First-principles data

monoclinic CuMg15Si8O32 in C2/m; r2SCAN0; calculated band gap Eg 4.95 eV
C14 TaV2, no spin; r2SCAN+rVV10; ρ_calc 10.58 g/cm³; cohesion energy 6.21 eV per atom; DOS at the Fermi level 0.741 per eV per atom
hexagonal Ta5Ge3 in P63/mcm; r2SCAN; ρ_calc 14.04 g/cm³; decomposition energy (negative if stable) 100 meV atom⁻¹; cohesion energy 6.75 eV per atom; DOS at the Fermi level 0.66 per eV per atom
SrSiP2 in C2/c, (11-1) surface; r2SCAN (remark: may be polar); E_surf 0.76 J m⁻²
cubic MgO in Pm-3m; HSE06; calculated min. direct gap 5.37 eV [measured: MgO (rock-salt, Fm-3m): band gap 7.8 eV (approximate)]
Rh3Pb2Sb in P6/mmm; r2SCAN; modulus of rigidity 60 GPa; tensile modulus 157 GPa
(100)-oriented tetragonal Mn2Pd6B surface in P4/mmm; r2SCAN; CO adsorption energy (r2SCAN) -1.04 eV
triclinic In17WMo3O36 in P1; r2SCAN; modulus of rigidity 58 GPa; tensile modulus 156 GPa
monoclinic TaSe3 in P21/m; r2SCAN+rVV10; interlayer slip barrier per unit area 5.29 meV Å⁻²; interlayer sliding barrier (at the harder gap if there are two) 5.29 meV Å⁻²
Na4(AsO4)(OH) in Pnma; r2SCAN+rVV10; V/N 12.1 A^3/atom
orthorhombic La3Ag4Sn4 in Immm, neutral lanthanum monovacancy; r2SCAN; M_tot(with vacancy) − M_tot(pristine) 0.00 Bohr magnetons
(210)-oriented tetragonal Ca3SnTe4 surface in P4/mmm; r2SCAN; E_surf 0.44 J m⁻²
cubic HfZn in Pm-3m; r2SCAN; magnetization M 0.00 μB/atom
orthorhombic BaZrTe3 in Pnma; r2SCAN+rVV10; modulus of rigidity 21 GPa; tensile modulus 54 GPa
(131)-oriented orthorhombic Ni2Ir surface in Cmcm; RPBE; RPBE-calculated hydrogen adsorption energy ΔE_H* -0.49 eV; RPBE-calculated sulfur adsorption energy ΔE_S* -1.891 eV; RPBE adsorption energy of H relative to that of S 1.40 eV
tetragonal HfZr3O8 in I-42m, gallium at an interstitial site; the study of a defect (r2SCAN, against HSE06's band edges); defect formation energy (DFE) with EF at the center of the band gap, under defect-favoring growth conditions 1.69 eV; energy to form the interstitial from its elemental reservoir at a mid-gap Fermi level 1.69 eV